DFT results

1. Ag3Bi (space group Pmm2): r2SCAN meta-GGA volume per atom 21 Å3/atom
2. Be3CdO4 (space group Amm2): DFT (PBE) volume per atom 10 Å3/atom
3. ScAl₂InO₆ (space group R3, #146): MACE-MPA-0 (machine-learned potential) volume per atom 10 Å3/atom
4. Sr₂GaSbO₆ (space group P4/mcc, #124): MACE-MPA-0 (machine-learned potential) volume per atom 13 Å3/atom